Relaxed structures from a DFT study of NiCl adsorbed on Al-terminated NiAl(100)

They can include metastable forms and reference structures, such as a clean host or a free molecule. Learned potentials proposed many of the starting structures, and made any amorphous part.

A slab (Al48ClNi37), relaxed in rev-vdW-DF2 with the first 48 atoms held:
86
Lattice="10.3862 0 0 -3.9947 9.5872 0 0 0 25" pbc="T T F"
Al 1.997 0.4 6
Al 5.992 1.198 6
Al -0.399 1.997 6
Al 3.595 2.796 6
Al 7.59 3.595 6
Al 1.198 4.394 6
Al 5.193 5.193 6
Al -1.198 5.992 6
Al 2.796 6.791 6
Al 6.791 7.59 6
Al 0.399 8.389 6
Al 4.394 9.188 6
Ni 0 0 7.44
Ni 3.995 0.799 7.44
Ni 7.989 1.598 7.44
Ni 1.598 2.397 7.44
Ni 5.593 3.196 7.44
Ni -0.799 3.995 7.44
Ni 3.196 4.794 7.44
Ni 7.19 5.593 7.44
Ni 0.799 6.392 7.44
Ni 4.794 7.19 7.44
Ni -1.598 7.989 7.44
Ni 2.397 8.788 7.44
Al 1.997 0.4 8.881
Al 5.992 1.198 8.881
Al -0.399 1.997 8.881
Al 3.595 2.796 8.881
Al 7.59 3.595 8.881
Al 1.198 4.394 8.881
Al 5.193 5.193 8.881
Al -1.198 5.992 8.881
Al 2.796 6.791 8.881
Al 6.791 7.59 8.881
Al 0.399 8.389 8.881
Al 4.394 9.188 8.881
Ni 0 0 10.321
Ni 3.995 0.799 10.321
Ni 7.989 1.598 10.321
Ni 1.598 2.397 10.321
Ni 5.593 3.196 10.321
Ni -0.799 3.995 10.321
Ni 3.196 4.794 10.321
Ni 7.19 5.593 10.321
Ni 0.799 6.392 10.321
Ni 4.794 7.19 10.321
Ni -1.598 7.989 10.321
Ni 2.397 8.788 10.321
Al 1.995 0.401 11.788
Al 5.98 1.192 11.754
Al -0.388 2.017 11.769
Al 3.594 2.778 11.774
Al 7.597 3.612 11.767
Al 1.204 4.384 11.782
Al 5.215 5.203 11.778
Al -1.214 5.996 11.766
Al 2.796 6.782 11.781
Al 6.777 7.593 11.791
Al 0.388 8.393 11.776
Al 4.402 9.172 11.759
Ni 10.346 0.049 13.234
Ni 7.984 1.595 13.18
Ni 5.618 3.163 13.213
Ni 3.231 4.782 13.202
Ni 0.76 6.384 13.173
Ni 2.405 8.785 13.175
Ni 3.998 0.772 13.292
Ni 1.611 2.41 13.304
Ni -0.789 4.035 13.273
Ni 7.225 5.614 13.32
Ni 4.728 7.173 13.338
Ni -1.584 7.971 13.286
Al 1.976 0.38 14.623
Al 6.018 1.174 14.608
Al -0.424 2.032 14.616
Al 3.631 2.801 14.615
Al 7.591 3.557 14.598
Al 5.212 5.153 14.616
Al 6.759 7.643 14.598
Al 4.362 9.219 14.609
Al 1.253 4.41 14.672
Al -1.222 5.991 14.708
Al 2.765 6.784 14.708
Al 0.458 8.389 14.675
Ni 0.812 6.389 15.943
Cl -1.133 6.006 17.024

A slab (Al48ClNi37), relaxed in rev-vdW-DF2 with the first 48 atoms held:
86
Lattice="10.3862 0 0 -3.9947 9.5872 0 0 0 25" pbc="T T F"
Al 1.997 0.4 6
Al 5.992 1.198 6
Al -0.399 1.997 6
Al 3.595 2.796 6
Al 7.59 3.595 6
Al 1.198 4.394 6
Al 5.193 5.193 6
Al -1.198 5.992 6
Al 2.796 6.791 6
Al 6.791 7.59 6
Al 0.399 8.389 6
Al 4.394 9.188 6
Ni 0 0 7.44
Ni 3.995 0.799 7.44
Ni 7.989 1.598 7.44
Ni 1.598 2.397 7.44
Ni 5.593 3.196 7.44
Ni -0.799 3.995 7.44
Ni 3.196 4.794 7.44
Ni 7.19 5.593 7.44
Ni 0.799 6.392 7.44
Ni 4.794 7.19 7.44
Ni -1.598 7.989 7.44
Ni 2.397 8.788 7.44
Al 1.997 0.4 8.881
Al 5.992 1.198 8.881
Al -0.399 1.997 8.881
Al 3.595 2.796 8.881
Al 7.59 3.595 8.881
Al 1.198 4.394 8.881
Al 5.193 5.193 8.881
Al -1.198 5.992 8.881
Al 2.796 6.791 8.881
Al 6.791 7.59 8.881
Al 0.399 8.389 8.881
Al 4.394 9.188 8.881
Ni 0 0 10.321
Ni 3.995 0.799 10.321
Ni 7.989 1.598 10.321
Ni 1.598 2.397 10.321
Ni 5.593 3.196 10.321
Ni -0.799 3.995 10.321
Ni 3.196 4.794 10.321
Ni 7.19 5.593 10.321
Ni 0.799 6.392 10.321
Ni 4.794 7.19 10.321
Ni -1.598 7.989 10.321
Ni 2.397 8.788 10.321
Al 2.005 0.384 11.758
Al 5.99 1.201 11.788
Al -0.412 1.991 11.753
Al 3.606 2.816 11.769
Al 7.588 3.577 11.774
Al 1.206 4.411 11.767
Al 5.199 5.183 11.782
Al -1.176 6.002 11.778
Al 2.78 6.795 11.766
Al 6.791 7.581 11.781
Al 0.386 8.391 11.791
Al 4.382 9.193 11.775
Ni 3.954 0.847 13.234
Ni 1.591 2.393 13.18
Ni -0.774 3.962 13.214
Ni 7.227 5.58 13.201
Ni 4.756 7.184 13.172
Ni -3.987 9.583 13.175
Ni 7.992 1.571 13.293
Ni 5.605 3.21 13.305
Ni 3.207 4.835 13.276
Ni 0.835 6.414 13.323
Ni -1.662 7.972 13.335
Ni 2.41 8.769 13.287
Al 1.964 0.429 14.609
Al 5.97 1.179 14.623
Al -0.374 1.973 14.608
Al 3.569 2.83 14.616
Al 7.626 3.601 14.615
Al 1.2 4.355 14.598
Al -1.18 5.952 14.616
Al 0.367 8.443 14.598
Al 5.25 5.212 14.672
Al 2.775 6.791 14.709
Al 6.763 7.583 14.708
Al 4.452 9.188 14.673
Ni 4.81 7.19 15.944
Cl 2.864 6.808 17.025

A slab (Al48ClNi37), relaxed in rev-vdW-DF2 with the first 48 atoms held:
86
Lattice="10.3862 0 0 -3.9947 9.5872 0 0 0 25" pbc="T T F"
Al 1.997 0.4 6
Al 5.992 1.198 6
Al -0.399 1.997 6
Al 3.595 2.796 6
Al 7.59 3.595 6
Al 1.198 4.394 6
Al 5.193 5.193 6
Al -1.198 5.992 6
Al 2.796 6.791 6
Al 6.791 7.59 6
Al 0.399 8.389 6
Al 4.394 9.188 6
Ni 0 0 7.44
Ni 3.995 0.799 7.44
Ni 7.989 1.598 7.44
Ni 1.598 2.397 7.44
Ni 5.593 3.196 7.44
Ni -0.799 3.995 7.44
Ni 3.196 4.794 7.44
Ni 7.19 5.593 7.44
Ni 0.799 6.392 7.44
Ni 4.794 7.19 7.44
Ni -1.598 7.989 7.44
Ni 2.397 8.788 7.44
Al 1.997 0.4 8.881
Al 5.992 1.198 8.881
Al -0.399 1.997 8.881
Al 3.595 2.796 8.881
Al 7.59 3.595 8.881
Al 1.198 4.394 8.881
Al 5.193 5.193 8.881
Al -1.198 5.992 8.881
Al 2.796 6.791 8.881
Al 6.791 7.59 8.881
Al 0.399 8.389 8.881
Al 4.394 9.188 8.881
Ni 0 0 10.321
Ni 3.995 0.799 10.321
Ni 7.989 1.598 10.321
Ni 1.598 2.397 10.321
Ni 5.593 3.196 10.321
Ni -0.799 3.995 10.321
Ni 3.196 4.794 10.321
Ni 7.19 5.593 10.321
Ni 0.799 6.392 10.321
Ni 4.794 7.19 10.321
Ni -1.598 7.989 10.321
Ni 2.397 8.788 10.321
Al 2.015 0.399 11.759
Al 5.991 1.175 11.778
Al -0.398 2.011 11.753
Al 3.604 2.8 11.781
Al 7.605 3.604 11.774
Al 1.189 4.404 11.775
Al 5.205 5.192 11.782
Al -1.202 5.994 11.788
Al 2.787 6.804 11.766
Al 6.777 7.572 11.769
Al 0.392 8.401 11.791
Al 4.382 9.175 11.767
Ni 0.002 0.008 13.177
Ni 8.029 1.588 13.215
Ni 1.604 2.392 13.176
Ni 5.616 3.169 13.201
Ni 3.187 4.832 13.173
Ni -1.658 8.008 13.234
Ni 3.985 0.868 13.339
Ni -0.773 4.002 13.292
Ni 7.181 5.577 13.306
Ni 0.821 6.388 13.286
Ni 4.76 7.165 13.274
Ni 2.391 8.749 13.321
Al 1.956 0.419 14.61
Al 6.036 1.198 14.616
Al -0.367 1.983 14.608
Al 7.598 3.561 14.615
Al -1.189 6.02 14.622
Al 6.749 7.602 14.616
Al 0.338 8.399 14.598
Al 4.432 9.202 14.597
Al 3.59 2.828 14.71
Al 1.219 4.342 14.673
Al 5.197 5.136 14.672
Al 2.788 6.814 14.708
Ni 3.201 4.783 15.944
Cl 2.81 6.73 17.023
